First-principles data

crystal; symmetry; case; method; remark; result
aqueous conversion of [VOCl(OH)(H2O)2] (distorted trigonal bipyramidal, doublet) to [VOCl(OH)(H2O)3] (octahedral, doublet); -; water in the balanced reaction taken as liquid; PBE0-D3(BJ)/SMD//B3LYP-D4 with no outer waters; not checked against measurements; standard Gibbs energy change at 25 °C 17.4 kJ/mol
barium palladium arsenide BaPdAs; P-6m2; r2SCAN-optimized geometry; LAK; without dispersion, so weakly bound layers or chains may lie too far apart; "product ρλ of resistivity and mean free path (constant mean free path, along a) 13.3 ×10⁻¹⁶ Ω m²; product ρλ of resistivity and mean free path (constant mean free path, along c) 155 ×10⁻¹⁶ Ω m²; product ρλ of resistivity and mean free path (constant mean free path, from the conductivity's mean over directions) 19.2 ×10⁻¹⁶ Ω m²"
monoclinic ZrO2; P2_1/c; fluorine substituting for oxygen (FO), charge 0, spin 1/2, on the O site with 3 Zr at a mean 2.09 Å, about C1 symmetry, nucleus: Zr with 7 O at 2.06 to 2.29 Å, 5.73 Å from the atom with the most spin; HSE06 hybrid DFT; "hardly checked against measurements for such a metal; much of the isotropic part may be the PAW potential's error; the isotropic part is numerically unsure by about 3 MHz; the orbital term is left out, and may be large; the isotropic part lacks core polarization"; "principal ⁹¹Zr hyperfine value (smallest in size) -5.95 MHz; principal ⁹¹Zr hyperfine value (middle in size) -7.05 MHz; principal ⁹¹Zr hyperfine value (largest in size) -7.46 MHz"
the gas-phase reaction TiH4 + NH3 → TiH3(NH2) + H2; -; -; transition-state theory on ωB97M(2)//PBE0-D3(BJ); "not checked against measurements; the reactants first form a complex; the barrier from the reactants' complex may be much higher"; log10 of the rate per molecule in s⁻¹ under 100 Pa of the co-reactant (400 °C) 6.7
bond-breaking attack of HF with H3O⁺ on the Si–Si bond of the Si model cluster Si(SiH3)2(OH)-SiH3 in water; -; microsolvated by 3 additional H2O, c(preassociated etchant) = 1 mol/L, associative path; LC-ωPBE-D3(BJ)/SMD//B3LYP-D4; this method missed its lab check; "Gibbs energy barrier at 25 °C (largest rise from the reactants or any minimum reached first) 141.4 kJ/mol; log10 of the Eyring rate per bond in s⁻¹ (25 °C, 1 mol/L of preassociated etchant) -12.0"
aqueous conversion of [Bi(OH)3] (trigonal pyramidal, singlet) to [Bi(OH)3(H2O)] (seesaw, singlet); -; water in the balanced reaction taken as liquid; r2SCAN-D4/SMD//B3LYP-D4 with no outer waters; not checked against measurements; standard Gibbs energy change at 25 °C 6.6 kJ/mol
InGaZnO4 (R3m) with Hf on 25% of the Ga sites (3.1×10²¹ cm⁻³); -; crystal with Ga and Zn in separate layers, periodic array of neutral dopants, at the undoped r2SCAN lattice, no spin-orbit coupling; LAK on r2SCAN geometries; not checked against measurements; "band velocity relative to the undoped band's (corrected for the array's band folding, at the Fermi surface) 1.02; spectral weight kept by the unfolded band (at the Fermi surface) 94 %; share of the band on Hf (at the Fermi surface) 2.0 %; share of the band on the replaced atom before doping (at the Fermi surface) 4.5 %"
clean Ru(0001) surface; -; "RuO4 adsorbed on a full inhibitor layer of acetylacetone (enol) (bound by Hacac → C5H7O2* + ½ H2; 2.5 per nm²), less one molecule per cell,, in-plane cell area 1.57 nm²"; rev-vdW-DF2//r2SCAN+rVV10; not checked against measurements; molecular adsorption energy (negative if bound) -3.90 eV
amorphous In-Zn oxide (In:Zn = 1:1); -; "O atom (of those within 4 Å) whose 1s level changes most at an O vacancy holding one H (charge -1; with two electrons trapped on metals)"; r2SCAN ΔSCF; "not checked against measurements; a learned potential made the glass; most sites may ionize in a larger cell; some sites aren't minima in HSE06; most sites are probably less stable than at charge +1"; scatter (1σ) of the core-level O 1s binding-energy shift (over 5 sites) 0.67 eV
Ga0.75Sc0.25N (wurtzite), La content 4.17% of cation sites; -; zero stress, one Ga34Sc12La2N48 special quasirandom structure (SQS); DFT (PBEsol); not checked against measurements; "static permittivity perpendicular to c (at fixed strain) 11.82; static permittivity along c (at fixed strain) 14.57"
[Cr(NH3)(H2O)5]³⁺ in aqueous solution; -; quartet state, octahedral geometry; ωB97M-V/SMD//B3LYP-D4 with no outer waters; -; "Wiberg bond order from Cr to ammonia 0.45; lowest Wiberg bond order from Cr to water 0.32; highest Wiberg bond order from Cr to water 0.36"
diamond-cubic Ge; -; divacancy (V2) (VGe–VGe), at the measured lattice, charge -3, spin 1/2, about C1 symmetry, nucleus: Ge with 3 Ge at 2.50 to 2.52 Å, 5.36 Å from the atom with the most spin; PBEsol on HSE06 geometries; "probably depends on the cell's size; sensitive to the k-mesh; the isotropic part lacks core polarization"; "isotropic ⁷³Ge hyperfine coupling a -46.9 MHz; axial ⁷³Ge hyperfine coupling b (A∥ = a + 2b) -0.95 MHz"
amorphous mixed oxide of indium, gallium and zinc in the atomic proportions 1:3:6; -; "Zn atom (bonded to 3 O and 1 H; to 4 O without the defect; 1.65 Å from the defect) at interstitial H (charge -1; as H on metal; nearest metals Zn at 1.6 Å, Zn at 1.6 Å, In at 2.7 Å, Zn at 3.1 Å and Zn at 3.2 Å)"; r2SCAN meta-GGA; "such values missed their lab check; a learned potential made the glass; usually not the lowest form at this charge; includes a lasting rearrangement of the glass"; "quadrupole coupling C_Q of ⁶⁷Zn -12.9 MHz; field-gradient asymmetry η 0.55"
fcc Au; -; substitutional hafnium impurity (HfAu); r2SCAN meta-GGA; the same calculation in PBEsol missed its lab check; isotropic principal value of the elastic dipole (positive if it expands the crystal) 2.5 eV
dissociative (e,2e) reaction of gas-phase CClBrI leading to neutral CClI and the Br⁺ ion; -; -; ωB97M-V//ωB97X-D3(BJ); not checked against measurements; thermochemical threshold energy at 0 K 14.01 eV
5-atom molybdenum nucleus on clean θ-TaN(0001) (Ta-terminated); -; lowest-energy geometry found, no chemical reaction with the support; RPBE; the same calculation in r2SCAN+rVV10 missed its lab check; "binding energy per atom against isolated adatoms (positive if bound) 0.35 eV; energy to detach one atom as an isolated adatom 0.14 eV; energy per atom relative to the bulk metal 0.54 eV; binding energy per atom against free atoms (positive if bound) 5.11 eV; energy to split into adsorbed clusters of 3 and 2 atoms 0.11 eV"
amorphous In-Ga-Zn oxide (In:Ga:Zn = 4:1:1); -; "Ga atom (bonded to 5 O; to 4 O without the defect; 3.85 Å from the defect) at interstitial H (charge -1; as a hydroxyl; nearest metals In at 2.4 Å, Zn at 2.5 Å, In at 2.5 Å, In at 2.8 Å and In at 2.9 Å)"; LAK on r2SCAN geometries; "such values missed their lab check; a learned potential made the glass; metals trap two of the electrons, and in HSE06 such forms are almost never as stable as charge +1; includes a lasting rearrangement of the glass; the sign means little, as η is near 1"; quadrupole coupling C_Q of ⁷¹Ga 7.4 MHz
Al-doped Si3Ge (P-4m2, 1.5×10²¹ cm⁻³, 12.5% of Ge sites substituted); -; ordered alloy, neutral dopants in a periodic supercell, undoped r2SCAN lattice parameters, without SOC; HSE06 on r2SCAN geometries; this method missed its lab check; "computed change in the band gap (undoped host with as many holes in jellium) -0.002 eV; optical effective mass (undoped host with as many holes in jellium) 0.374 m_e; unscreened plasma energy (undoped host with as many holes in jellium) 2.36 eV"
clean Cu(111) surface; -; "reaction HfCp2Cl2 → Hf(C5H5)2Cl* + Cl* (HfCp2Cl2 = dichlorobis(cyclopentadienyl)hafnium) at a full inhibitor layer of acetylacetone (enol) (bound by Hacac → C5H7O2* + ½ H2; 2.7 per nm²), less one molecule per cell,, in-plane cell area 1.48 nm²"; optB88-vdW//r2SCAN+rVV10; "not checked against measurements; a lower path may exist; the inhibitors move aside, over an unknown barrier"; "transition-state energy (relative to the separated reactants) -0.34 eV; activation barrier (from the adsorbed state) 0.84 eV; shift of the transition-state energy by the inhibitor (inhibited less uninhibited surface, each at its best site) 0.00 eV"
(201) twin grain boundary in MnP-structured NiSi; -; -; r2SCAN meta-GGA; -; "shortest Ni-Ni distance 2.54 Å; shortest Ni-Si distance 2.20 Å; shortest Si-Si distance 2.40 Å"
OH adsorbed on GaN(0001), with OH on three in four of the top Ga atoms and H2O on the rest; -; coverage 0.95 per nm², reacted: OH2 (with H from the surface, unbound); RPBE-D3//r2SCAN+rVV10; "not checked against measurements; the slab has an unscreened polarization field; the surface is metastable, as it has a lower form; other products may be lower"; reactive adsorption energy from the gas (negative if exothermic) -0.82 eV
Si(100)-(2×1), with one H on each dimer atom; -; Hf(NO3)4 adsorbed, 1.18 nm² cell; r2SCAN+rVV10; "not checked against measurements; a lower, reacted state exists"; molecular adsorption energy (negative if bound) -0.54 eV
Ir; Fm-3m; substitutional vanadium impurity; PBEsol + defect scattering theory; spin-orbit coupling would change it; residual resistivity in the dilute limit 2.17 μΩ cm per at.%
zinc blende Al0.67Sc0.33N with B on 16.7% of the cation sites; -; stress-free, one quasi-random Al24Sc16B8N48 cell; r2SCAN+rVV10; not checked against measurements; energy relative to the wurtzite phase 122.7 meV per formula unit
N_O defect in amorphous InGaZnO4 with a low mass density of 5.53 g cm⁻³; -; O site, host d(O–In) = 2.13, 2.16, 2.22, 2.34 Å, EF = E_CBM, μ = ½E(N2) and ½E(O2); HSE06 hybrid DFT; "a learned potential made the glass; not checked against measurements, and a related check on crystals missed; a single hole may be bound too weakly; one site in one model"; formation energy (charge 0) 4.75 eV
a-In-Zn-O (cation ratio In:Zn = 1:5); -; "Zn atom (neighbours O at 1.94, 1.95 and 1.95 Å; nearest metal Zn at 2.81 Å; 2.3 Å from the defect) at an O vacancy (charge +1; the missing O was bonded to 4 Zn; nearest metals Zn at 1.8 Å, Zn at 2.1 Å, Zn at 2.3 Å, Zn at 2.6 Å and Zn at 3.6 Å)"; r2SCAN meta-GGA; "a learned potential made the glass; it may ionize in a larger cell; this form is never the stable one in HSE06"; "net s spin on the atom (in its PAW sphere) 0.029 electrons; net p spin on the atom (in its PAW sphere) 0.033 electrons; net d spin on the atom (in its PAW sphere) 0.006 electrons"
180° DW on (21-30) in wurtzite-type Al0.083Ga0.917N; -; IDB* inversion domain boundary, kinks every 2½ unit cells, wall step by motion of these kinks, one realization of random disorder on 216 sites; r2SCAN+rVV10; not checked against measurements; wall energy 387 mJ/m²
a-Si3N4 with 4.3 NH2/nm² and 4.3 NH/nm²; -; reaction N-H* + Ru(EtCp)2 → N-Ru(EtCp)* + EtCpH (Ru(EtCp)2 = bis(ethylcyclopentadienyl)ruthenium), cell footprint 1.16 nm², gas pressure set to 10 Pa; transition-state theory on r2SCAN+rVV10; "this method missed its lab check on sticking probabilities; a higher saddle may lie on the way; a lower path may exist; its edge-sharing tetrahedra may be unusually reactive; one patch of a glass that a learned potential made; the slab has a lower form"; "log10 of the reverse rate constant in s⁻¹ (250 °C) 9.3; log10 of the reaction probability per collision (250 °C) -20.6"
gas-phase reaction ZrCpI3 → ZrCpI2 + I; -; -; PBE0-D3(BJ); -; "Zr-I distance to the leaving ligand in the reactant 2.725 Å; total Wiberg-Mayer bond order to the leaving ligand 1.06; relaxed force constant of the bond that breaks 147 N/m; Bader charge on the leaving ligand in the reactant -0.55 e; electronic dissociation energy to unrelaxed fragments 372 kJ/mol"
β-SiC; -; vanadium substituting for silicon, defects of charge +1, ignoring scattering from mobile carriers; PBEsol (partly with r2SCAN force constants) + T-matrix and Boltzmann transport; "the same calculation in r2SCAN missed its lab check on dopants that give free carriers; the defect's scattering is probably a little low; may not be converged in the phonon mesh; from a small supercell, whose images affect the defect strongly"; "lattice thermal conductivity at 300 K (1e17 defects/cm³) 482 W/(m K); lattice thermal conductivity at 300 K (1e18 defects/cm³) 475 W/(m K); lattice thermal conductivity at 300 K (1e19 defects/cm³) 424 W/(m K); lattice thermal conductivity at 300 K (1e20 defects/cm³) 264 W/(m K); lattice thermal conductivity at 300 K (1e21 defects/cm³) 117 W/(m K)"
RP-phase Ba3Zr2O7; -; stress-free, space group Cmcm, the ideal Ruddlesden-Popper cell's axes a ≤ b, single domain at 0 K and fixed strain; DFT (PBEsol); functionals give different space groups; "lowest principal static permittivity 25.9; middle principal static permittivity 47.9; highest principal static permittivity 56.3"
bare AlN(10-10); -; etch step SOCl2(g) → Cl (on 1 Al) + SOCl (on 1 Al and 1 N) (SOCl2 breaking its S-Cl bond), 0.93 nm² cell; r2SCAN+rVV10; not checked against measurements; reaction energy (from the separated reactants to the product) -4.97 eV